Simulation summary

formula  symmetry  system  functional  remark  result
tetragonal AlGa<sub>2</sub>ZnBa  I-4m2  neutral antisite aluminum on the zinc sublattice, 25-atom cell  PBEsol+U  -  electronic DOS in a window of about ±0.4 eV centered on the Fermi energy 0.320 states/eV per atom
monoclinic ordered Sr<sub>0.75</sub>Ca<sub>0.25</sub>Rh<sub>2</sub>  Cm  neutral rhodium vacancy defect (site 2 of 4), 36-atom cell  HSE06  doubtful: the average over energy may be far from the value at the Fermi level itself, and can even change the other way  electronic DOS in a window of about ±0.4 eV centered on the Fermi energy 0.561 states/eV per atom
Pd6Cu2Ge  P-62m  -  PBEsol  -  electronic DOS in a window of about ±0.4 eV centered on the Fermi energy 0.643 states/eV per atom
monoclinic Pd<sub>2</sub>Pt<sub>4</sub>V  C2/m  -  SG4  -  electronic DOS in a window of about ±0.4 eV centered on the Fermi energy 1.040 states/eV per atom
monoclinic Ni<sub>7</sub>Pd<sub>2</sub>Fe  P2/m  copper dopant on a palladium site, 1 in 6  HSE06  -  electronic DOS in a window of about ±0.4 eV centered on the Fermi energy 0.315 states/eV per atom; spin polarisation in the vicinity of the Fermi level -31.35 %; maximum local spin moment 3.420 Bohr magnetons
hexagonal CoHfGe  P-62c  iridium dopant on a cobalt site (next to 6 Ge and 3 Hf), 1 in 12  HSE06  -  electronic DOS in a window of about ±0.4 eV centered on the Fermi energy 0.289 states/eV per atom
trigonal CoRu<sub>2</sub>  P-3m1  palladium dopant on a ruthenium site, 1 in 18  HSE06  -  electronic DOS in a window of about ±0.4 eV centered on the Fermi energy 0.529 states/eV per atom; spin polarisation in the vicinity of the Fermi level -2.64 %; maximum local spin moment 2.334 Bohr magnetons
Co6Zn2C  P4/mmm  -  optPBE-vdW  -  electronic DOS in a window of about ±0.4 eV centered on the Fermi energy 1.160 states/eV per atom; spin polarisation in the vicinity of the Fermi level -61.47 %; maximum local spin moment 1.501 Bohr magnetons
trigonal ordered Sn<sub>0.375</sub>Si<sub>0.625</sub>  P3m1  aluminum dopant on a tin site (next to 3 Si and 1 Sn), 8.33% Al  LAK  -  electronic DOS in a window of about ±0.4 eV centered on the Fermi energy 0.111 states/eV per atom
Sc12In3Sn  P4/mmm  Mg substituting for In (site 1 of 2), 1 in 6  HSE06  -  electronic DOS in a window of about ±0.4 eV centered on the Fermi energy 1.220 states/eV per atom
cubic RuTiSr<sub>2</sub>O<sub>6</sub>  Fm-3m  potassium dopant on a strontium site, 1 in 8  r2SCAN  -  electronic DOS in a window of about ±0.4 eV centered on the Fermi energy 0.184 states/eV per atom; spin polarisation in the vicinity of the Fermi level -96.85 %; total magnetization of the cell 9 Bohr magnetons; maximum local spin moment 1.368 Bohr magnetons
Nb2WMo4  R3m  Mn substituting for Mo (next to 4 Mo and 4 Nb), 1 in 16  PBEsol  -  electronic DOS in a window of about ±0.4 eV centered on the Fermi energy 0.541 states/eV per atom
monoclinic Ti<sub>6</sub>Zr<sub>2</sub>Si<sub>7</sub>Ge  Cm  neutral silicon vacancy defect (site 4 of 5), 32-atom cell  r2SCAN  -  electronic DOS in a window of about ±0.4 eV centered on the Fermi energy 0.489 states/eV per atom
MgLaScIn  F-43m  neutral O interstitial, 32-atom cell  HSE12  -  electronic DOS in a window of about ±0.4 eV centered on the Fermi energy 0.467 states/eV per atom
hexagonal AuBaGe  P6<sub>3</sub>/mmc  neutral germanium vacancy defect, 24-atom cell  r2SCAN  -  electronic DOS in a window of about ±0.4 eV centered on the Fermi energy 0.622 states/eV per atom
LaCr4Cu3O12  Im-3  B substituting for O, 1 in 24  PBEsol  -  electronic DOS in a window of about ±0.4 eV centered on the Fermi energy 0.376 states/eV per atom; spin polarisation in the vicinity of the Fermi level 76.55 %; total magnetization of the cell 15 Bohr magnetons; maximum local spin moment 1.990 Bohr magnetons